Simulation summary

Calculations on the reaction RhCl(CO)2* → Rh(CO)2* + Cl* on Rh(211) precovered with 5.6 Cl per nm² (1.07 nm² cell) with harmonic transition-state theory on rev-vdW-DF2 (remark: this method missed its lab check on clean surfaces' barriers; any barrier to entering the layer is left out; no saddle, and the path may rise further; may be too fast, as any rise to the separated fragments isn't counted) yield a log10 of the reaction probability per collision from the gas (300 °C, if the layer doesn't block it) of 0.0.
With r2SCAN ΔSCF, we obtain for an O atom (neighbours Ga at 1.85 Å (which has 4 O), In at 2.19 Å (5 O), In at 2.20 Å (6 O), In at 2.39 Å (6 O); 2.52 Å from the defect) at an O vacancy (charge +2; the missing O was bonded to 3 In; nearest metals In at 1.8 Å, In at 2.1 Å, In at 2.5 Å, In at 3.3 Å and Ga at 3.3 Å) in amorphous In-Ga oxide (In:Ga = 2:1) (remark: not checked against measurements; a learned potential made the glass; includes a lasting rearrangement of the glass; without the cell's charged background, about 0.2 eV higher per unit of positive charge) a core-level O 1s binding-energy shift (relative to its element's mean in the defect-free film) of 0.62 eV.
With r2SCAN+rVV10, we obtain for Ti(OiPr)4 adsorbed on bare rutile TiO2(110) (coverage 0.65 per nm², intact) (remark: at best metastable, as a reacted form is lower in r2SCAN+rVV10) a shortest bond from adsorbate Ti to surface O of 2.64 Å, a shortest bond from adsorbate O to surface Ti of 2.13 Å, a largest change in Ti-O bond length on adsorption of 0.107 Å and a largest change in C-O bond length on adsorption of 0.044 Å.
With r2SCAN on HSE06 geometries, we obtain for titanium at the hafnium position neighboring aluminum at the hafnium position (Ti_{Hf}–Al_{Hf}) in ordered Hf₀.₅Zr₀.₅O₂ (Pc, monoclinic) (polar orthorhombic phase, Hf and Zr in alternate (001) planes, charge -2, spin 1/2, about C1 symmetry, nucleus: O with 1 Ti at 1.98 Å and 2 Zr at 2.04 to 2.16 Å, 1.98 Å from the atom with the most spin) (remark: in a test radical the isotropic part was over 25% off the all-electron value) an isotropic ¹⁷O hyperfine coupling a of 4.50 MHz and an axial ¹⁷O hyperfine coupling b (A∥ = a + 2b) of -0.87 MHz.
With optB88-vdW//rev-vdW-DF2, we obtain for dissociation of adsorbed CH₃N(CH₂)CH₂CH(CH₃)O into adsorbed CH₃NCH₂CH(CH₃)O and CH₂ on the (101) surface of θ-CuAl₂, Al/Cu-terminated (remark: the same calculation in rev-vdW-DF2 missed its lab check; the surface itself rearranges) an activation barrier from the adsorbed reactant of 1.18 eV.
Calculations on zinc blende GaN co-doped with 8.33% Li and 16.7% Ti on the cation sites (stress-free, one quasi-random Ga36Ti8Li4N48 cell) with HSE06 on r2SCAN+rVV10 geometries (remark: not checked against measurements) yield an energy relative to the wurtzite phase of 67.0 meV per formula unit.
With r2SCAN+rVV10, we obtain for one Mg adatom at the triangular-microfaceted B step of the Pd(111) surface (remark: this method missed its lab check on metal adatoms; the slab's magnetism may be an artefact) an adsorption energy at the step's foot, from the free atom (negative if bound) of -3.694 eV.
Calculations on an ordered monolayer of the carboxylic acid C13H23F3O2 (R-COOH → RCOO* + ½ H2, R = 12,12,12-trifluorododecyl) on adsorbate-free Ni(111) surface (3.85 molecules per nm², 1 per cell) with optB88-vdW on rev-vdW-DF2 geometries (remark: not checked against measurements; uncertain by about 0.2 μB) yield a change in the ferromagnetic slab's spin moment on coating of 0.1 μB per molecule.
Calculations on the band of the C-C stretch of CH3 bonded to C (one mode per cell) at the reacting site after the step Hf-O-H* + ZnEt2 → Hf-O-ZnEt* + C2H6 (earlier: HfCl4 binds at O-H and loses Cl as HCl, then H2O replaces the grafted group's Cl with OH, releasing HCl (three times)) on α-cristobalite SiO₂(101) with a single-silanol density of 4.9 nm⁻² (1.6 nm² cell) with rev-vdW-DF2 (remark: not checked against measurements; the product may have lower forms) yield an infrared intensity (per cell, field normal to the surface) of 1.3 km/mol.
Calculations on a free-standing 0.18 nm thick (100) film of Mo3Si (Pm-3n) (1 atomic layer, both faces Mo/Si-terminated, 300 K, current along the less conductive in-plane <100> axis) with PBEsol on rescaled r2SCAN geometries (remark: not checked against measurements; partly reconstructed from the ideal cut; functionals differ widely on its moments; very sensitive to the Fermi level) yield a ballistic conductance per width of 0.942 G₀/nm, a ballistic conductance per cross-sectional area of 0.400 ×10¹⁵ S/m², a ratio to the bulk's ballistic conductance per area of 0.494 and a ratio to the bulk's conductivity (at the same constant relaxation time) of 0.236.
Calculations on the elementary step RuF₅* → RuF₄* + F* on F-covered Ru(0001) with 11.8 preadsorbed F atoms per nm² (1.02 nm² cell) with r2SCAN+rVV10//rev-vdW-DF2 (remark: the same calculation in rev-vdW-DF2 missed its lab check on clean surfaces' barriers; the barrier may be too high, as the path starts above the reactants' lowest state) yield an energy of the transition state relative to the gas-phase reactant of -0.06 eV and an energy of the transition state less that on the clean surface, both relative to the gas of 4.46 eV.
Calculations on an O atom (of a hydroxyl; neighbours Ga at 1.90 Å (which has 4 O), In at 2.24 Å (6 O), In at 2.57 Å (4 O); H at 0.989 Å; 0.99 Å from the defect) at interstitial H (charge -1; as a hydroxyl; nearest metals Ga at 2.4 Å, Ga at 2.8 Å, Zn at 2.8 Å, In at 2.9 Å and In at 3.1 Å) in amorphous In-Ga-Zn-O (In:Ga:Zn = 2:3:1) with HSE06 ΔSCF on r2SCAN geometries (remark: a learned potential made the glass; it may ionize in a larger cell; metals trap two of the electrons, and in HSE06 such forms are almost never as stable as charge +1; includes a lasting rearrangement of the glass; without the cell's charged background, about 0.2 eV higher per unit of positive charge) yield a core-level O 1s binding-energy shift (relative to its element's mean in the defect-free film) of 1.57 eV.
Calculations on an O atom (bonded to 3 In and 1 Zn at 2.00 to 2.17 Å) in amorphous In-Zn oxide (In:Zn = 1:2) (defect-free, quenched sample 7) with LAK on r2SCAN geometries (remark: such values missed their lab check; a learned potential made the glass) yield a quadrupole coupling C_Q of ¹⁷O of 1.45 MHz.
Calculations on interstitial N at the coincidence interface of Si-terminated CoSi2(111) with N-terminated wurtzite AlN(000-1) (one solute atom per 1.10 nm², matched at 9:13 surface cells, rotated by 13.9°, AlN strained by 0.7% and 0.7%) with r2SCAN meta-GGA (remark: this method missed its lab check; an idealized interface, with no sites tried inside the AlN; the conductor would break within itself first; includes a transfer of charge that parted faces wouldn't have) yield a Rice-Wang change in the work of separation per solute atom (negative if embrittling) (solute on the AlN fracture surface) of 1.05 eV and a change in the work of separation per area (solute on the AlN fracture surface) of 0.15 J/m².
With LDA on PBEsol geometries, we obtain for randomly placed Zr atoms on Al sites in RuAl (Pm-3m) (6.1 per 100 lattice sites, or 12% of the Al sites) a density of states at the Fermi level of 0.82 states/(eV atom).
Calculations on the oxidative addition reaction Ru(CH₂CHCHCH₂)(CO)₂ + H₂O → RuH(CH₂CHCHCH₂)(OH)(CO)₂ in the gas phase with transition-state theory with Eckart tunneling on r2SCAN-D4//ωB97X-D3(BJ) (remark: the same calculation in ωB97M-V missed its lab check on rates; part of the path wasn't followed, so the barrier may be higher; may be far slower at low pressure) yield a log10 of the rate constant in cm³ molecule⁻¹ s⁻¹ (100 °C, high-pressure limit) of -25.9, a log10 of the rate constant in cm³ molecule⁻¹ s⁻¹ (200 °C, high-pressure limit) of -23.3, a log10 of the rate constant in cm³ molecule⁻¹ s⁻¹ (300 °C, high-pressure limit) of -21.6 and a log10 of the rate constant in cm³ molecule⁻¹ s⁻¹ (400 °C, high-pressure limit) of -20.4.